1. the aqueous cleavage of the Si-Si bond of Si(OSiH3)2(SiH3)-SiH3 (a cluster model of silicon under its native oxide) by F⁻, 3 further explicit waters, etchant at 1 mol/L, associative path: ωB97M-V/SMD//B3LYP-D4 (remark: this method missed its lab check; B3LYP-D4 and ωB97M-V disagree, so the saddle may be misplaced) in vacuo electronic energy contribution to the free energy of activation at 25 °C -97.8 kJ/mol, ΔΔG‡_solv (continuum model, 25 °C) 76.8 kJ/mol, zero-point energy contribution to the Gibbs free energy of activation at 25 °C 10.5 kJ/mol, thermal contribution to the activation enthalpy (excluding zero-point energy) at 25 °C -5.1 kJ/mol, −TΔS‡ at 25 °C 70.5 kJ/mol